Simulation summary

DFT (LDA) predicts that a freestanding sheet of cupric oxide (keeping the SnO lattice) has a density of states within about 0.4 eV of the Fermi level of 0.472 states/eV per atom.